First-principles data

At the r2SCAN on HSE06 geometries level, the Sb_N defect in wurtzite gallium nitride [P6_3mc, #186] (charge +1, spin 1/2, about C1 symmetry, nucleus: N with 4 Ga at 1.91 to 1.98 Å, 3.26 Å from the atom with the most spin) shows a ¹⁴N nuclear quadrupole coupling constant of 0.55 MHz and an atomic spin population (Voronoi partitioning) of 0.088 electrons.
According to r2SCAN on HSE06 geometries, the As_Si defect in β-silicon nitride (charge 0, spin 1/2, about Cs symmetry, nucleus: N with 3 Si at 1.72 to 1.74 Å, 4.52 Å from the atom with the most spin, mean of 2 alike) (remark: this charge is never the stable one) has a ¹⁴N nuclear quadrupole coupling constant of -2.08 MHz and an atomic spin population (Voronoi partitioning) of 0.013 electrons.